Computed values

At the MACE-MPA-0 (machine-learned potential) level, trigonal Al1 As4 In5 P2 (P3m1) shows a bulk modulus B of 60 GPa.
According to r2SCAN+D3(BJ), monoclinic Mo2 Nb1 Se4 Te2 (Cm) has a formation energy of -0.6 eV/atom.
According to SevenNet-l3i5+D3(BJ) (machine-learned potential), trigonal Ca1 O3 Sr2 (P-3m1) (remark: without LO-TO splitting) has a highest-frequency Γ mode without LO–TO splitting of 443 cm⁻¹.
According to WC, an Au dopant on a Cu site in cubic Cu1 Ir7 (Fm-3m) (1 in 4) has an electronic DOS in a window of about ±0.4 eV centered on the Fermi energy of 1.193 states/eV per atom.
At the HSE06 hybrid DFT level, a (100) slab of monoclinic As2 In1 Pd7 Sb2 (C2/m) (8.1 Å film) shows an electronic DOS in a window of about ±0.2 eV centered on the Fermi energy of 0.269 states/eV per atom.
According to DFT-LDA, an Ir dopant on a Si site in chalcopyrite magnesium silicon phosphide (1 in 10) (remark: doubtful) has a net spin magnetic moment per cell of 0.001 μ_B and a highest spin moment of any atom of 0.000 μ_B.
According to SCAN, rhombohedral Cu3 S1 Se3 V1 (R3m) has a cell volume per atom of 21 Å3/atom.
According to HSE06 hybrid DFT, a neutral Se-on-Pb antisite (next to 6 Se) in tetragonal Pb3 S1 Se4 Sn2 (I4/mmm) (30-atom cell, from the pure elements) has a formation enthalpy of 2.5 eV.